orthorhombic perovskite calcium iridate by DFT-r2SCAN → lowest plasma energy ħω_p over all polarisations 1.68 eV, plasma frequency anisotropy ωp,mid/ωp,max along the principal axes 0.91, flat-surface absorptance averaged over the solar spectrum 68 %, visible light transmittance of a film 10 nm thick 56 %, plasmonic figure of merit −ε′/ε″ at 633 nm 0.00, reflectance at 633 nm 24 %
cubic perovskite SrNbO3 (space group Pm-3m) by DFT-r2SCAN → lowest plasma energy ħω_p over all polarisations 4.81 eV, plasma frequency anisotropy ωp,mid/ωp,max along the principal axes 1, flat-surface absorptance averaged over the solar spectrum 34 %, visible light transmittance of a film 10 nm thick 97 %, plasmonic figure of merit −ε′/ε″ at 633 nm 5.24, reflectance at 633 nm 83 %
TbFeB (space group Pnma), wavelength: 633, thickness: 10 by DFT-r2SCAN → lowest plasma energy ħω_p over all polarisations 1.19 eV, plasma frequency anisotropy ωp,mid/ωp,max along the principal axes 0.52, reflectance at 633 nm 52 %, plasmonic figure of merit −ε′/ε″ at 633 nm 0.02, lightness L* 75, a* (redness/greenness) 1
Sc3GeS2 (space group Immm), wavelength: 633, thickness: 10 by DFT-PBEsol → lowest plasma energy ħω_p over all polarisations 3.98 eV, plasma frequency anisotropy ωp,mid/ωp,max along the principal axes 0.90, reflectance at 633 nm 43 %, plasmonic figure of merit −ε′/ε″ at 633 nm 0.00, lightness L* 72, a* (redness/greenness) -1
Sr3Ir (space group Cmcm), wavelength: 800, thickness: 10 by DFT-r2SCAN → lowest plasma energy ħω_p over all polarisations 2.05 eV, plasma frequency anisotropy ωp,mid/ωp,max along the principal axes 0.89, reflectance at 800 nm 49 %, plasmonic figure of merit −ε′/ε″ at 800 nm 0.00, lightness L* 75, a* (redness/greenness) 0.00
KMo3S3 (space group P63/m), wavelength: 633, thickness: 10 by r²SCAN+rVV10 → lowest plasma energy ħω_p over all polarisations 0.04 eV, plasma frequency anisotropy ωp,mid/ωp,max along the principal axes 0.01, width of the transparency window above the lowest plasmon 1.18 eV, reflectance at 633 nm 34 %, plasmonic figure of merit −ε′/ε″ at 633 nm 0.00, lightness L* 67
W2AlSi3 (space group P4mm), wavelength: 555, thickness: 200 by DFT-PBEsol → lowest plasma energy ħω_p over all polarisations 2.19 eV, plasma frequency anisotropy ωp,mid/ωp,max along the principal axes 1, reflectance at 555 nm 45 %, plasmonic figure of merit −ε′/ε″ at 555 nm 0.00, lightness L* 73, a* (redness/greenness) -1
Mn12Ge5 (space group I4/m), wavelength: 633, thickness: 10 by DFT-r2SCAN → lowest plasma energy ħω_p over all polarisations 1.65 eV, plasma frequency anisotropy ωp,mid/ωp,max along the principal axes 0.62, reflectance at 633 nm 51 %, plasmonic figure of merit −ε′/ε″ at 633 nm 0.00, lightness L* 75, a* (redness/greenness) 0.00
Ta4N5 (space group I4/m) by r²SCAN+rVV10 → lowest plasma energy ħω_p over all polarisations 2.99 eV, plasma frequency anisotropy ωp,mid/ωp,max along the principal axes 0.36, flat-surface absorptance averaged over the solar spectrum 36 %, visible light transmittance of a film 10 nm thick 20 %, plasmonic figure of merit −ε′/ε″ at 633 nm 0.06, reflectance at 633 nm 68 %
Ba4SI3 (space group P2/c) by r²SCAN+rVV10 → lowest plasma energy ħω_p over all polarisations 2.23 eV, plasma frequency anisotropy ωp,mid/ωp,max along the principal axes 0.88, flat-surface absorptance averaged over the solar spectrum 47 %, visible light transmittance of a film 10 nm thick 87 %, plasmonic figure of merit −ε′/ε″ at 1550 nm 1.59, reflectance at 1550 nm 84 %
Sc6SbSe5 (space group C2/m), wavelength: 633, thickness: 10 by DFT-PBEsol → lowest plasma energy ħω_p over all polarisations 3.48 eV, plasma frequency anisotropy ωp,mid/ωp,max along the principal axes 0.97, reflectance at 633 nm 29 %, plasmonic figure of merit −ε′/ε″ at 633 nm 0.00, lightness L* 62, a* (redness/greenness) 0.00
Sr2FeO4 (space group I4/mmm) by DFT-r2SCAN → lowest plasma energy ħω_p over all polarisations 0.65 eV, plasma frequency anisotropy ωp,mid/ωp,max along the principal axes 1, flat-surface absorptance averaged over the solar spectrum 67 %, visible light transmittance of a film 10 nm thick 69 %, plasmonic figure of merit −ε′/ε″ at 633 nm 0.00, reflectance at 633 nm 15 %